Simulation summary

At the LDA level, the (10-10) surface of CaTaN2 (R-3m) (9.1 Å film) shows a work function φ of 3.4 eV.
At the PBEsol level, Pt substituting for Ru (site 4 of 4) in Ru4Co7Ni (P3m1) (8.33% Pt) shows an average DOS within approximately ±0.4 eV of the Fermi level of 1.159 states/eV per atom, a spin polarisation near the Fermi level of -18.17 %, a M_tot per cell of 29.41 μB and a highest spin magnetic moment among all atomic sites of 1.731 μB.
At the HSE06 level, triclinic Ga4Al2PSb2As3 (P1) shows a calculated band-gap energy of 1.3 eV.
At the HSEsol level, hexagonal LaIrZn (P-6m2) shows an average DOS within approximately ±0.2 eV of the Fermi level of 0.425 states/eV per atom and a mean Fermi speed of 4.680 10⁵ m/s.
According to AM05, Ta5W3 (P4/mmm) has an average DOS within approximately ±0.4 eV of the Fermi level of 0.909 states/eV per atom.
According to r2SCAN, substitutional N on the C site (N_C) in tetragonal Ti2C (I4_1/amd) (1 of 8 replaced) has an average DOS within approximately ±0.4 eV of the Fermi level of 0.499 states/eV per atom.
According to MS2, a (110)-oriented surface of rock-salt SrS (film thickness 6.3 Å) (remark: doubtful: it includes the strain energy of another functional's geometry) has a surface energy σ of 1.0 J/m^2.
At the HSE06 level, substitutional Cd on the Bi site (Cd_Bi) in trigonal PdSn6Bi2 (P31m) (1 of 6 replaced) (remark: doubtful: it includes the strain energy of another functional's geometry) shows a ΔE_sub of -0.1 eV.